First-principles data

HSE06@PBE run on GaAlSb2 in R3m, (11-20) surface, 8.6 Å film finished: calculated bandgap = 1.15 eV
PBEsol run on TaSiC2, film, in (11-20) orientation,, approximately 10 Å thick, indexed in the ordered unit cell, with Zr on the outermost Ta sites finished: calculated bandgap = 0.00 eV
LDA run on InGaSe2 in P63mc, No. 186 finished: calculated bandgap = 0.37 eV
PBE0@PBE run on BaCdAsF in P4/nmm, No. 129, (100)-oriented surface, thickness t = 4.4 Å finished: calculated bandgap = 2.10 eV
PBE run on Hf2TiCN2 in Imm2, (010) surface, 6.8 Å film finished: calculated bandgap = 0.00 eV
WC run on IrTe2, film, in (100) orientation,, roughly 10 Å in thickness, outermost Te sites occupied by Se finished: calculated bandgap = 0.00 eV
PBE+D3(BJ) run on SiC in P63/mmc, No. 194, (10-10)-oriented surface, thickness t = 12.5 Å finished: calculated bandgap = 0.00 eV [experimental value: bulk SiC (phase not stated): band gap 3.2 eV]
HSE06 run on PbSb2Te4 in R-3m, No. 166 finished: calculated bandgap = 0.58 eV
PBEsol run on Ca2NH in P-3m1, No. 164, (10-10)-oriented surface, thickness t = 6.0 Å finished: calculated bandgap = 1.96 eV
HSE06@PBE run on chalcopyrite BeSiAs2 finished: calculated bandgap = 1.67 eV
HSE06 run on SnGeBi4S8 in C2/m, No. 12 finished: calculated bandgap = 1.03 eV
PBE run on NbW3S5Se3 in Cm, sheet, 2 layers finished: calculated bandgap = 0.00 eV
HSE06 run on HfZrTi2O8 in P2 finished: calculated bandgap = 4.42 eV
HSE06 run on rock-salt GaN, (001)-oriented surface, thickness t = 12.8 Å finished: calculated bandgap = 1.17 eV [experimental value: GaN (phase not stated): band gap 3.5 eV (2 K, unstrained, undoped, free-exciton photoluminescence)]
GLLB-SC run on Ge4SeS3 in R3m, No. 160 finished: calculated bandgap = 0.58 eV
mBJ run on In2GaSb3 in Cc, No. 9 finished: calculated bandgap = 0.41 eV